First-principles data

Crystal	Space group	Theory	G_Hill [GPa]	Young's modulus (Voigt–Reuss–Hill average) [GPa]
monoclinic Ga3InAs3Sb	Cm	PET-OMAD-S (machine-learned potential)	30.12	76.46